Simulation summary

## (11-20)-oriented 180° domain wall in CuBr with the wurtzite structure, the armchair inversion boundary, at +3% biaxial strain across the polar axis
HSE06 on r²SCAN+rVV10 geometries results
remark: not checked against measurements
domain-wall energy: 73.5 mJ/m²
Peierls energy barrier for one-step translation of the whole domain wall: 23.0 mJ/m²

## anatase TiO₂ co-doped with 1 Dy and 1 Ta on Ti sites per 8 formula units, lowest arrangement found, stress-free, space group P1
HSE06 on r²SCAN+rVV10 geometries results
remark: not checked against measurements; 4f levels left out
calculated VBM–CBM gap: 3.66 eV

## bare Si(100), with buckled dimers (p(2×2)), N atom (bonded to 2 C and Zr, and to Si of the surface; one of 2 alike) of intact adsorbed ZrCp(NMe2)3, coverage 0.85 per nm²
PBEsol ΔSCF on r²SCAN+rVV10 geometries results
remark: not checked against measurements; partly dissociated, with a bond stretched by over 18%
ΔBE(N 1s) relative to N bound to 2 C and Zr in CpZr(NMe2)3 vapor: 1.32 eV

## SiH₃OC(CH₃)(CHC(CH₃)(O))/Ir(211)
r²SCAN+rVV10//rev-vdW-DF2 results
remark: the same calculation in rev-vdW-DF2 missed its lab check; a lower, chelated state may have been missed; some starts fell apart, so it may be short-lived
chemisorption or physisorption energy (negative if bound): -3.33 eV
ΔE_form (ref. CH₄(g), H₂O(g), SiH₄(g), H₂(g)): 2.50 eV

## non-crystalline In–Ga–Zn oxide with [In]:[Ga]:[Zn] = 2:3:1, O atom (bonded to 1 In and 2 Ga; 2.45 Å from the defect) at an O vacancy holding one H (charge -1; as H on metal; the missing O was bonded to 1 In, 2 Ga and 1 Zn; nearest metals Zn at 1.5 Å, Ga at 1.8 Å, Ga at 2.1 Å, Zn at 2.6 Å and In at 3.6 Å)
r2SCAN meta-GGA results
remark: not checked against measurements; a learned potential made the glass; metals trap two of the electrons, and in HSE06 such forms are almost never as stable as charge +1; without the cell's charged background, about 0.2 eV higher per unit of positive charge; with the core hole its sign may differ
ΔE_B(O 1s, initial state) with respect to the pristine-film O average: -0.04 eV
initial-state oxygen 1s core-electron binding energy minus that of the same atom without the defect: 0.43 eV

## O-vacancy defect near the Al₂O₃–4H-SiC(0001) interface, 2.9 Å into the amorphous Al2O3 from interface 1, the Si face, (0001), of 4H-SiC against Al2O3, at a site bonded to 3 Al, Fermi level at the VBM of 4H-SiC, against O2 molecules
r2SCAN meta-GGA results
remark: one site in one model; not checked against measurements
E_form(q = +1): 5.89 eV
E_form(q = 0): 6.44 eV

## perovskite SrTiO3 with 1 Hf for Ti in 4 formula units, (001) film at -1% biaxial strain, space group P1, pseudocubic axes a ≤ b, single domain at 0 K and fixed strain
DFT (PBEsol) results
remark: the same calculation in r2SCAN+rVV10 missed its lab check; functionals give different space groups; for one orientation of the dopants; the cell is polar, so this may be a frozen ferroelectric's response; omits the quantum motion that keeps real SrTiO3 non-polar
secant permittivity along the film normal between ±1 MV/cm: 46.6
polarisation response to a 1 MV/cm field normal to the film, in the less polarisable sense: 3.94 μC/cm2
out-of-plane energy storage density at 1 MV/cm (stiffer polarity): 1.98 J/cm³

## clean W(110) surface, reaction C4H11OSi* → CH3* + C3H8OSi* at a full inhibitor layer of methoxytrimethylsilane (bound by SiMe3(OMe) → SiC4H11O* + ½ H2; 2.7 per nm²), 1.48 nm² cell
RPBE//r²SCAN+rVV10 results
remark: r2SCAN+rVV10 missed its lab check on layers' densities and losses; a product that is written as adsorbed lies loose; other bonds change too; some of the layer's molecules broke further as it was packed; the products may lie far above their lowest places
E_rxn, adsorbed final state: 0.13 eV

## monoclinic HfO₂ (P2₁/c, monoclinic), complex formed by Ca on the Hf site and C on the O site (CaHf–CO), charge +2, at a 3-fold site of O, C1 symmetry
RPBE at r²SCAN's lattice results
interatomic distance d_C–O from the defect C, averaged over 2 adjacent O atoms: 1.323 Å

## NaCl-type MgO, (001) film clamped to the lattice of VN, space group I4/mmm, pseudocubic axes a ≤ b, single domain at 0 K and fixed strain
r²SCAN+rVV10 with PBEsol's Born charges and ε∞ results
remark: not checked against measurements; r2SCAN+rVV10 misses the rise in permittivity seen in real (Be,Mg)O films
secant permittivity along the film normal between ±1 MV/cm: 12.0
induced polarization along the film normal at E = 1 MV/cm: 0.97 μC/cm2
ESD (1 MV/cm, field normal to film): 0.49 J/cm³

## amorphous In-Ga-Zn oxide (In:Ga:Zn = 10:1:1), O atom (bonded to 2 In and 1 Zn at 1.94 to 2.14 Å), defect-free, quenched sample 4
r2SCAN meta-GGA results
remark: such values missed their lab check; a learned potential made the glass
¹⁷O NMR quadrupolar coupling parameter C_Q: 4.07 MHz
electric-field-gradient (EFG) asymmetry η: 0.42

## clean TiN(100), reaction SiMe2(NMe2)2 → SiMe2(NMe2)* + NMe2* (dissociative adsorption), 1.16 nm² cell
r²SCAN+rVV10 results
remark: this method missed its lab check on barriers; crowded by its periodic images
ΔE_TS with reactants at infinite separation as reference: -1.02 eV
reverse barrier: 0.24 eV

## low-density non-crystalline SiO₂, one H2O molecule, at one cell's bottleneck, in a ring of 7 Si and 7 O atoms, centred 2.38 Å from the nearest atom of the undisturbed glass, closest contact H to O 1.89 Å, at the transition state
r²SCAN+rVV10 results
remark: the glass is a bond-switching model; one of the path's saddles is unconfirmed, so the barrier may be too low; a lower path may be missing
harmonic vibrational frequency of the guest's 7th highest mode with the glass atoms frozen: 250 1/cm
harmonic vibrational frequency of the guest's 8th highest mode with the glass atoms frozen: 210 1/cm

## formation of MoO₂(NH₂)Cl* and H* from MoO₂(NH₃)Cl* on the Mo/N-terminated β-Mo₂N(001) slab
rev-vdW-DF2 results
remark: this method puts whole depositions too far uphill
reaction energy with each species adsorbed separately: -1.11 eV

## amorphous InGaZnO4 of low density (5.53 g/cm³), O atom (bonded to 2 In and 2 Ga; to 1 In and 2 Ga without the defect; 2.77 Å from the defect) at interstitial H (charge -1; as H on metal; nearest metals Ga at 1.7 Å, Zn at 1.8 Å, Zn at 2.1 Å, Zn at 3.3 Å and Ga at 3.7 Å)
HSE06 on r²SCAN geometries results
remark: such values missed their lab check; a learned potential made the glass; usually not the lowest form at this charge; includes a lasting rearrangement of the glass; the sign means little, as η is near 1
¹⁷O NMR quadrupolar coupling parameter C_Q: 2.95 MHz

## SiH₂Cl* dissociation to SiH₂* + Cl* over the hexagonal MoSi₂(10-11) surface with Si termination
harmonic transition-state theory on RPBE//rev-vdW-DF2 results
remark: a pose with a barely broken bond is lower; the path may rise further; only an estimate, as no saddle converged
log10 of the forward rate coefficient in s⁻¹ at 200 °C: 11.5
log10 of the forward rate coefficient in s⁻¹ at 300 °C: 11.6
log10 of the forward rate coefficient in s⁻¹ at 400 °C: 11.6

## non-crystalline In–Ga–Zn oxide with [In]:[Ga]:[Zn] = 2:1:1, O atom (bonded to 3 In and 1 Zn; 2.71 Å from the defect) at interstitial H (charge -1; as H on metal; nearest metals Zn at 1.7 Å, Zn at 1.8 Å, In at 2.1 Å, In at 3.1 Å and In at 3.3 Å)
r2SCAN meta-GGA results
remark: such values missed their lab check; a learned potential made the glass; usually not the lowest form at this charge
¹⁷O NMR quadrupolar coupling parameter C_Q: -3.04 MHz
electric-field-gradient (EFG) asymmetry η: 0.47

## interstitial H near the interface of SiO2 on Si0.5Ge0.5(001) strained to Si, 0.4 Å into the amorphous SiO2 from interface 1, bonded to 1 Si at charge +1, bonded to 1 Si at charge -1
r2SCAN meta-GGA results
remark: one site in one model; includes a wider rearrangement of the stack; the same calculation in HSE06 missed its lab check
E(+1/-1) − E_V, with E_V of Si₀.₅Ge₀.₅: 0.34 eV

## the reaction cyclo[C(C)CCHCHCH]* → CCHCHCHCC* on Rh(211)
harmonic transition-state theory on rev-vdW-DF2 results
remark: this method missed its lab check on barriers
log10 of the forward rate coefficient in s⁻¹ at 200 °C: 6.2
log10 of the forward rate coefficient in s⁻¹ at 300 °C: 7.4
log10 of the forward rate coefficient in s⁻¹ at 400 °C: 8.3
decadic logarithm of the backward rate coefficient in s⁻¹ at 300 °C: 3.3

## gaseous NMe3, name: trimethylamine
binary-encounter-Bethe (BEB) theory on Hartree-Fock orbitals with an ωB97M-V threshold results
remark: not checked against measurements
rate coefficient for ionization by electron impact (Maxwell–Boltzmann distribution, k_BT_e = 2 eV): 3.2e-16 m³/s
rate coefficient for ionization by electron impact (Maxwell–Boltzmann distribution, k_BT_e = 3 eV): 2.1e-15 m³/s
rate coefficient for ionization by electron impact (Maxwell–Boltzmann distribution, k_BT_e = 5 eV): 1.3e-14 m³/s
rate coefficient for ionization by electron impact (Maxwell–Boltzmann distribution, k_BT_e = 10 eV): 7e-14 m³/s

## Ti at the Mo(110)/Ru(0001) coincidence interface, one solute atom per 1.05 nm², matched at 15:16 surface cells, rotated by 24.7°, Ru strained by 3% and 0.9%
DFT (PBEsol) results
remark: not checked against measurements; an idealized interface, with no sites tried inside the Ru
segregation energy at the most stable site, relative to a substitutional site in bulk Mo (negative = favorable segregation): -0.04 eV

## the gas-phase protolysis MoF5 + HI → MoF4I + HF
PBE0-D3(BJ)//ωB97X-D3(BJ) results
remark: the same calculation in ωB97M-V missed its lab check on activation energies
enthalpy of the doublet transition state relative to the separated reactants at 298 K: 5.7 kJ/mol

## isolated system of one neutral rhodium atom and one neutral palladium atom, lowest electronic state found
scalar-relativistic r²SCAN results
highest occupied molecular orbital energy at a separation of 0.8 Å: -4.73 eV
highest occupied molecular orbital energy at a separation of 0.9 Å: -4.98 eV
highest occupied molecular orbital energy at a separation of 1 Å: -5.21 eV
highest occupied molecular orbital energy at a separation of 1.1 Å: -5.24 eV
highest occupied molecular orbital energy at a separation of 1.2 Å: -4.53 eV
highest occupied molecular orbital energy at a separation of 1.3 Å: -4.38 eV

## hydrogen interstitial (H_i) in amorphous In-Ga oxide with In:Ga = 2:1, 180-atom sample no. 5
HSE06 hybrid DFT results
remark: a learned potential made the glass; not checked against measurements; the RPA puts such levels lower in energy
E_CBM − ε(+1/-1) for the lowest-energy site at each q (hydride only at q = -1): -1.06 eV
trap depth below E_C of the (+1/-1) level, with the energetically preferred site taken for each charge: -0.86 eV